First-principles data

| Crystal | System | Method | Remark | Result |
|---|---|---|---|---|
| bare C-type (bixbyite) In₂O₃(111) | etch step CF4(g) → CF3 (on 1 O) + F (on 2 In) (CF4 breaking its C-F bond), 1.78 nm² surface cell | HSE06-D3(BJ)//r2SCAN+rVV10 | not checked against measurements | adsorption energy before reaction (negative if bound) -0.23 eV; reaction energy (from the separated reactants to the product) -2.14 eV |
| (2×1) Ge(100) with one hydrogen atom chemisorbed on each atom of the surface dimers | etch step (*Ge)2(*GeH)GeF + H2O(g) → (*Ge)2GeF(OH) + *GeH2 (H2O breaking the Ge-Ge dimer bond), 1.28 nm² surface cell | HSE06-D3(BJ)//r2SCAN+rVV10 | not checked against measurements | adsorption energy before reaction (negative if bound) -0.33 eV; reaction energy (from the separated reactants to the product) -0.18 eV |
| clean silicon (001) 2×1 surface with one tin atom in the nearest like top-layer site not bonded to the site | reaction GeH4(g) → GeH3* + H* (dissociative adsorption) at the two atoms of one dimer (bare Si and bare Si), 2.36 nm² surface cell | r2SCAN+rVV10 | not checked against measurements | adsorption energy before reaction (negative if bound) -0.41 eV; reaction energy (from the separated reactants to the product) -2.34 eV |
| Si(100)-(2×1), with one H on each dimer atom | etch step (*Si)2(*SiH)SiBr + HF(g) → (*Si)2SiBrF + *SiH2 (HF breaking the Si-Si dimer bond), 1.18 nm² cell | r2SCAN+rVV10 | not checked against measurements | adsorption energy before reaction (negative if bound) -0.36 eV; reaction energy (from the separated reactants to the product) -1.21 eV |
| otherwise H-covered Si(001)-2×1 | reaction Ge2H6(g) → GeH3* + GeH3* (dissociative adsorption; GeH3 goes to the Ge atom and GeH3 to the Si atom) at neighbouring atoms of two dimers in one row (bare Si and bare Ge), 2.36 nm² cell | r2SCAN+rVV10 | not checked against measurements | adsorption energy before reaction (negative if bound) -0.55 eV; reaction energy (from the separated reactants to the product) -2.57 eV |
| a-SiO₂ surface, OH coverage 4.1 nm⁻² | etch step (*O)2SiF2 + HF(g) → (*O)SiF3 + *OH (HF breaking the Si-O back bond, with a neighbouring group of the surface as the proton's relay; once the site has reacted with 1 HF), Si site with initial d(Si–F) = 1.57, 1.58 Å and d(Si–O) = 1.59, 1.61 Å, 1.45 nm² supercell | ωB97M-V//r2SCAN+rVV10 with a CCSD(T) cluster correction | not checked against measurements; one patch of a glass that a learned potential made; one site of one small amorphous model; the surface is metastable, as it has a lower form | adsorption energy before reaction (negative if bound) -0.59 eV; reaction energy (from the separated reactants to the product) -0.38 eV |
| bare monoclinic WO3(001) | ligand transfer O* + Hhfac → O-H* + hfac*, which hands hfac to a top W atom (originally bonded to 5 O), 1.08 nm² cell | rev-vdW-DF2//r2SCAN+rVV10 | not checked against measurements | adsorption energy before reaction (negative if bound) -0.66 eV |
| adsorbate-free InAs(110) | reaction Hf(NMe2)4 → Hf(NMe2)3* + NMe2* (dissociative adsorption), 1.57 nm² surface cell | RPBE//r2SCAN+rVV10 | not checked against measurements | adsorption energy before reaction (negative if bound) 0.74 eV; reaction energy (from the separated reactants to the product, at the best site found) 1.10 eV |
| α-Al₂O₃(0001), hydroxylated, 15.3 bridging OH groups/nm² | reaction O-SiMe3* + H2O → O-H* + SiMe3(OH) (inhibitor's displacement; following O-H* + SiMe3(NMe2) → O-SiMe3* + HNMe2; the grafted Si is bonded to one O of the surface), 1.37 nm² surface cell | ωB97M-V//r2SCAN+rVV10 | not checked against measurements | adsorption energy before reaction (negative if bound) -0.62 eV; reaction energy (from the separated reactants to the separated products, at the best site found) 0.17 eV |
| NH₂/NH-terminated β-Si₃N₄(0001) (6.0 and 6.0 nm⁻², respectively) | etch step (*N)2(*NH)Si(NH2) + H2O(g) → (*N)(*NH)Si(NH2)(OH) + *NH (H2O breaking the Si-N back bond (to *N)), 1.50 nm² surface cell | ωB97M-V//r2SCAN+rVV10 | not checked against measurements | adsorption energy before reaction (negative if bound) -0.44 eV; reaction energy (from the separated reactants to the product) 0.96 eV; reaction energy (from the separated reactants to the product, at the best site found) 0.05 eV |
| InP(001)-2×2:H | reaction Ga(CH3)3(g) + H* → Ga(CH3)2* + CH4(g) (exchange with a surface group; the molecule's C atom bonds to the surface group's H atom, and the rest of the molecule stays on the surface) at a surface P atom, a single H on every dimer, surface cell of 1.39 nm² | HSE06-D3(BJ)//r2SCAN+rVV10 | not checked against measurements | adsorption energy before reaction (negative if bound) -1.10 eV; reaction energy (from the separated reactants to the separated products) -1.19 eV; reaction energy (from the separated reactants to the adsorbed products, before desorption) -1.39 eV; desorption energy of the gaseous product 0.21 eV |
| hydroxylated monoclinic HfO₂(001) with 7.6 bridging OH/nm² | reaction O-Hf(C5H5)(NMe2)2* + H2O → O-Hf(C5H5)(NMe2)(OH)* + HNMe2 (co-reactant's ligand exchange; following O-H* + HfCp(NMe2)3 → O-Hf(C5H5)(NMe2)2* + HNMe2; the grafted Hf is bonded to two O and one OH of the surface), 1.06 nm² surface cell | ωB97M-V//r2SCAN+rVV10 | not checked against measurements | adsorption energy before reaction (negative if bound) -0.95 eV; reaction energy (from the separated reactants to the separated products) -0.38 eV; reaction energy (from the separated reactants to the separated products, at the best site found) -1.20 eV; reaction energy (from the separated reactants to the adsorbed products, before desorption) -1.29 eV; desorption energy of the gaseous product 0.91 eV |
| GaP(001)-2×2:H | reaction InCH3(g) + H* → InH(CH3)* (insertion in a surface bond) at a surface P atom, a single H on every dimer, surface cell of 1.18 nm² | HSE06-D3(BJ)//r2SCAN+rVV10 | not checked against measurements | adsorption energy before reaction (negative if bound) -0.82 eV; reaction energy (from the separated reactants to the product) -1.36 eV |
| hydroxylated monoclinic ZrO2(-111), with 2.3 terminal OH, 2.3 bridging OH and 2.3 H2O per nm² | reaction O-H* + GaMe3 → O-GaMe2* + CH4 (first ligand exchange), 1.33 nm² cell | HSE06-D3(BJ)//r2SCAN+rVV10 | not checked against measurements; other bonds change too | adsorption energy before reaction (negative if bound) -1.15 eV |
| H-terminated Si(001)-(2×1) apart from the reaction site, with one subsurface C atom directly below the reaction site | reaction SiHCl3(g) → SiHCl2* + Cl* (dissociative adsorption) at the two atoms of one dimer (bare Si and bare Si), 2.36 nm² surface cell | HSE06-D3(BJ)//r2SCAN+rVV10 with a ωB97M-V cluster correction | not checked against measurements | adsorption energy before reaction (negative if bound) -0.56 eV; reaction energy (from the separated reactants to the product) -2.75 eV |
| uncovered (110) surface of TiO₂ in the rutile structure | etch step Cl2(g) → Cl (on 1 O) + Cl (on 1 Ti) (Cl2 breaking its Cl-Cl bond), 1.15 nm² surface cell | HSE06-D3(BJ)//r2SCAN+rVV10 | not checked against measurements; sensitive to the slab's thickness | adsorption energy before reaction (negative if bound) -0.60 eV; reaction energy (from the separated reactants to the product) -0.76 eV |